Crystal & Space group & Method & Remark & Result \\
\hline
TiGeNbTe$_{4}$ & #8 & r2SCAN+rVV10 & - & highest magnetic moment on any atom 0.79 Bohr magnetons; saturation magnetic polarisation J$_{s}$ 0.00 T; magnitude of the spin polarisation of the Fermi-level density of states 0.00 %; energy gain of the FM state over the most stable alternative spin configuration -42 meV per magnetic atom \\
FeMnF$_{5}$ & #15 & r2SCAN+U & - & highest magnetic moment on any atom 4.13 Bohr magnetons; energy gain of the FM state over the most stable alternative spin configuration -83.1 meV per magnetic atom \\
TaVSbTe6 & P-1 & r2SCAN+rVV10 & the magnetic order is undecided & highest magnetic moment on any atom 1.85 Bohr magnetons; saturation magnetic polarisation J$_{s}$ 0.00 T; magnitude of the spin polarisation of the Fermi-level density of states 0.00 %; energy gain of the FM state over the most stable alternative spin configuration -1 meV per magnetic atom \\
MoAl$_{3}$O$_{6}$ & #206 & r2SCAN+U & - & highest magnetic moment on any atom 1.75 Bohr magnetons; saturation magnetic polarisation J$_{s}$ 0.00 T; energy gain of the FM state over the most stable alternative spin configuration -8 meV per magnetic atom \\
Nb$_{2}$TiMg & #164 & DFT (r2SCAN) & the magnetic order is undecided & highest magnetic moment on any atom 1.16 Bohr magnetons; saturation magnetic polarisation J$_{s}$ 0.00 T; magnitude of the spin polarisation of the Fermi-level density of states 0.00 % \\
MoCrF$_{7}$ & #5 & HSE06+D3 & - & highest magnetic moment on any atom 2.43 Bohr magnetons; saturation magnetic polarisation J$_{s}$ 0.00 T; energy gain of the FM state over the most stable alternative spin configuration -11 meV per magnetic atom \\
RuCrBaH$_{7}$ & #131 & DFT (r2SCAN) & - & highest magnetic moment on any atom 2.43 Bohr magnetons; saturation magnetic polarisation J$_{s}$ 0.31 T; energy gain of the FM state over the most stable alternative spin configuration 5 meV per magnetic atom \\
Ir$_{2}$AsO$_{5}$ & #12 & r2SCAN+rVV10 & the magnetic order is undecided & highest magnetic moment on any atom 0.28 Bohr magnetons; saturation magnetic polarisation J$_{s}$ 0.11 T; magnitude of the spin polarisation of the Fermi-level density of states 21 %; energy gain of the FM state over the most stable alternative spin configuration 0.0 meV per magnetic atom \\
CoPd5Si2 & P21/m & DFT (r2SCAN) & the magnetic order is undecided & highest magnetic moment on any atom 1.75 Bohr magnetons; saturation magnetic polarisation J$_{s}$ 0.18 T; magnitude of the spin polarisation of the Fermi-level density of states 2 % \\
VTi$_{2}$TeSe$_{4}$ & #2 & r2SCAN+rVV10 & - & highest magnetic moment on any atom 2.13 Bohr magnetons; saturation magnetic polarisation J$_{s}$ 0.00 T; magnitude of the spin polarisation of the Fermi-level density of states 0.00 %; energy gain of the FM state over the most stable alternative spin configuration -16 meV per magnetic atom \\
Ti$_{2}$MnGeO$_{6}$ & #146 & r2SCAN+U & - & highest magnetic moment on any atom 4.20 Bohr magnetons; saturation magnetic polarisation J$_{s}$ 0.00 T; energy gain of the FM state over the most stable alternative spin configuration -1 meV per magnetic atom \\
TaSc$_{2}$FeS$_{6}$ & #162 & r2SCAN+rVV10 & - & highest magnetic moment on any atom 3.06 Bohr magnetons; saturation magnetic polarisation J$_{s}$ 0.00 T; magnitude of the spin polarisation of the Fermi-level density of states 0.00 %; energy gain of the FM state over the most stable alternative spin configuration -20 meV per magnetic atom \\
ReK$_{2}$Cl$_{2}$F$_{4}$ & #148 & DFT (r2SCAN) & the magnetic order is undecided & highest magnetic moment on any atom 1.82 Bohr magnetons; saturation magnetic polarisation J$_{s}$ 0.07 T; energy gain of the FM state over the most stable alternative spin configuration -3 meV per magnetic atom \\
gadolinium pyrosilicate & #14 & DFT (r2SCAN) & the magnetic order is undecided & highest magnetic moment on any atom 6.88 Bohr magnetons; saturation magnetic polarisation J$_{s}$ 0.00 T; energy gain of the FM state over the most stable alternative spin configuration -1 meV per magnetic atom \\
AlTi$_{2}$Ho & #65 & DFT (r2SCAN) & 4f moments left out; the magnetic order is undecided & highest magnetic moment on any atom 0.59 Bohr magnetons; saturation magnetic polarisation J$_{s}$ 0.04 T; magnitude of the spin polarisation of the Fermi-level density of states 0.00 % \\
FeWSi & #63 & DFT (r2SCAN) & - & highest magnetic moment on any atom 1.68 Bohr magnetons; saturation magnetic polarisation J$_{s}$ 0.00 T; magnitude of the spin polarisation of the Fermi-level density of states 0.00 %; energy gain of the FM state over the most stable alternative spin configuration -7.5 meV per magnetic atom \\